DFT results

crystal  space group  case  theory  remark  result
monoclinic HfO2  P21/c, #14  C_O, charge -1, spin 1/2, on the O site with 4 Hf at a mean 2.20 Å, about C1 symmetry, nucleus: Hf with 6 O at 2.08 to 2.24 Å and 1 C at 2.20 Å, 2.2 Å from the atom with the most spin  r2SCAN on HSE06 geometries  this charge is never the stable one  Voronoi spin population of the atom -0.003 electrons
diamond cubic Si  Fd-3m  interstitial Pd, charge 0, atom: Si with 4 Si at 2.33 to 2.41 Å and 1 Pd at 2.48 Å, 2.5 Å from the defect  HSE06 ΔSCF on r2SCAN geometries  such values missed their lab check; one k-point can split like atoms by about 0.3 eV; the frozen core may make Si's shifts 10 to 20% too large  Si 2p core-level shift relative to the perfect crystal 0.08 eV
gaseous Si(CF3)Cl2  -  name: dichloro(trifluoromethyl)silicon  binary-encounter-Bethe (BEB) theory on Hartree-Fock orbitals with an ωB97M-V threshold  not checked against measurements  total cross section for ionization by electron impact at 70 eV 11.9 Å²; total cross section for ionization by electron impact at 100 eV 12.1 Å²; total cross section for ionization by electron impact at 200 eV 10.2 Å²; total cross section for ionization by electron impact at 500 eV 6.27 Å²; total cross section for ionization by electron impact at 1000 eV 3.89 Å²
3-layer stack of InSe in AbbA CaaC AccA stacking  -  stacking listed bottom to top, anions in uppercase  optB86b-vdW  not checked against measurements  E_VBM − E_vac (top side) -5.690 eV; conduction-band minimum (CBM) measured from the upper-surface vacuum level -4.874 eV
CH3Br(ads) on β-Mo2N(001) (Mo/N-term.)  -  -  rev-vdW-DF2  -  closest Br(ads)–Mo(surf) contact 2.66 Å; C–H bond length in the adsorbate 1.09 Å; C–Br bond length in the adsorbate 2.01 Å
dipolar dissociation (DD) channel e⁻ + SeHCl → H⁻ + [SeCl]⁺ + e⁻ (gas phase)  -  -  ωB97M-V//ωB97X-D3(BJ)  not checked against measurements  thermochemical threshold E_th(0 K) 11.54 eV
amorphous mixed oxide of indium, gallium and zinc in the atomic proportions 10:1:1  -  O atom (bonded to 4 In; 2.95 Å from the defect) at an O vacancy holding one H (charge +1; as H on metal; the missing O was bonded to 2 In, 1 Ga and 1 Zn; nearest metals In at 2.1 Å, Zn at 2.2 Å, In at 2.2 Å, Ga at 2.4 Å and In at 3.6 Å)  LAK on r2SCAN geometries  such values missed their lab check; a learned potential made the glass  electric quadrupole coupling constant C_Q of the O-17 nucleus 1.84 MHz
the gas-phase reaction GeMe3(CH2tBu) → GeMe3 + CH2tBu  -  -  a collision-limit estimate on ωB97M-V//PBE0-D3(BJ)  not checked against measurements  log10 of an upper bound on the high-pressure rate constant in s⁻¹ at 200 °C -15.4; log10 of an upper bound on the high-pressure rate constant in s⁻¹ at 300 °C -9.2; log10 of an upper bound on the high-pressure rate constant in s⁻¹ at 400 °C -4.8
the gas-phase dissociative ionization e⁻ + GaFBr2 → GaFBr + Br⁺ + 2 e⁻  -  -  PBE0-D3(BJ)//ωB97X-D3(BJ)  not checked against measurements  thermochemical threshold E_th(0 K) 15.23 eV
gas-phase reaction Ir(C5Me5)(C2H4)2 + NH3 → Ir(NH2)(C2H4)2 + C5Me5H  -  -  transition-state theory on PBE0-D3(BJ)//ωB97M-V  not checked against measurements; the saddle lies below the separated products; the barrier from the reactants' complex may be much higher  log10 of the reaction frequency per molecule (s⁻¹) in 100 Pa of co-reactant at 200 °C -19.9; log10 of the reaction frequency per molecule (s⁻¹) in 100 Pa of co-reactant at 300 °C -16.2; log10 of the reaction frequency per molecule (s⁻¹) in 100 Pa of co-reactant at 400 °C -13.6
bare Cu(111) versus amorphous SiO2 with 4.1 OH per nm²  -  initial uptake of dichlorobis(cyclopentadienyl)hafnium after the inhibitor acetylacetone (enol) (100 Pa; a full layer wherever it stays), precursor at 10 Pa  transition-state theory on optB88-vdW//r2SCAN+rVV10 (no better than guessing on published processes)  r2SCAN+rVV10 missed its lab check on sticking probabilities; first steps on ideal surfaces, not a film's selectivity; one patch of a glass that a learned potential made; the limits are for a further step that takes 1 s or no time; the reference surface relaxed to a lower form; the slab has a lower form; this approach missed its lab check on selectivity; uptake on Cu(111) may be too low; uptake on SiO2 may be too low  lower limit of log10 of the uptake-rate ratio Cu(111)/SiO2 at 150 °C -9.2; lower limit of log10 of the uptake-rate ratio Cu(111)/SiO2 at 250 °C -8.5; lower limit of log10 of the uptake-rate ratio Cu(111)/SiO2 at 350 °C -7.0; upper bound of log_10(r_Cu(111)/r_SiO2), r = uptake rate, at 150 °C -0.9; upper bound of log_10(r_Cu(111)/r_SiO2), r = uptake rate, at 250 °C -0.4; upper bound of log_10(r_Cu(111)/r_SiO2), r = uptake rate, at 350 °C 0.0
amorphous Al2O3 with 7.2 OH per 100 Å² of surface  -  SiH4 adsorbed, supercell area of 1.11 nm²  optB88-vdW//r2SCAN+rVV10  not checked against measurements; includes a surface proton's move; one patch of a glass that a learned potential made; the slab has a lower form  molecular adsorption energy, E(surface + molecule) − E(surface) − E(molecule) -0.48 eV
low-density amorphous InGaZnO4 (5.24 g/cm³)  -  O atom (bonded to 2 In and 2 Zn; 3.52 Å from the defect) at an O vacancy (charge 0; the missing O was bonded to 1 In, 2 Ga and 1 Zn; nearest metals Zn at 1.7 Å, Ga at 1.8 Å, Ga at 1.9 Å, In at 2.5 Å and Zn at 3.7 Å)  r2SCAN  not checked against measurements; a learned potential made the glass; with the core hole its sign may differ  O 1s binding energy shift in the initial-state approximation, relative to the O mean in the pristine film 0.26 eV; initial-state O 1s core-level binding energy shift relative to the same atom in the defect-free structure 0.15 eV
disordered RuO2 layer on Ru(0001), with 3.8 OH per nm² (a model of ruthenium's native oxide)  -  MoCl5 adsorbed, 1.57 nm² cell, gas at 10 Pa  transition-state theory on r2SCAN+rVV10  not checked against measurements; includes a change of the surface's moments; includes a rearrangement of the surface; one patch of a glass that a learned potential made  log10 of the equilibrium fractional coverage by the intact molecule at 250 °C, ignoring reactions 0.0
SiO2 (amorphous, low density)  -  one CO2 molecule  r2SCAN on r2SCAN+rVV10 geometries  not checked against measurements; the glass is a bond-switching model  insertion energy at the most favorable site (from the gas phase, negative when bound, median across 5 cells) -0.20 eV
InGaZnO4:Ta (R3m, 11.1% substitution on the In site, [Ta] = 1.4×10²¹ cm⁻³)  -  crystal with separate Ga and Zn layers, neutral dopants in a periodic supercell, undoped r2SCAN lattice parameters, without SOC  r2SCAN  the same calculation in HSE06 missed its lab check; its carriers are neither clearly free nor bound  calculated energy gap change due to doping, between the band edges of host character -0.045 eV